NaLa5Mg4W4O24 (space group #8) by r2SCAN with the gap of HSE06, with independent particles → maximum principal long-wavelength index of refraction 2.08, single-oscillator energy E0 8.7 eV